DFT results

Calculations on the strontium zirconium titanium oxide Sr2ZrTiO6 (I4/m, No. 87) with DFT-PBEsol (remark: doubtful) yield a me* of 0.75 mₑ.
Calculations on HfGe2SiO8 (P3m1) with DFT-r2SCAN yield a me* of 0.54 mₑ.
Calculations on BeZn3S4 (P3m1) with PBEsol+D3 yield a me* of 0.20 mₑ.
With PBE+D3(BJ), we obtain for InGaSeTe (P3m1) (+1.8% shear strain between [11-20] and [1-100]) a me* of 0.07 mₑ.
Calculations on TiGe2O6 (C2) (-3% biaxial strain in the (010) plane) with DFT-r2SCAN yield a me* of 1.22 mₑ.
With revPBE, we obtain for the scandium gallium aluminum nitride ScGaAlN3 (I4mm, No. 107) ((001) in-plane biaxial strain of -1%) (remark: doubtful) a me* of 0.28 mₑ.
Calculations on spinel Sn3N4 (Fd-3m) with DFT-PBE yield a me* of 0.09 mₑ.
Calculations on the cadmium zinc sulfide Cd2Zn3S5 (R3m, No. 160) ((11-20) in-plane biaxial strain of -2%) with WC yield a me* of 0.16 mₑ.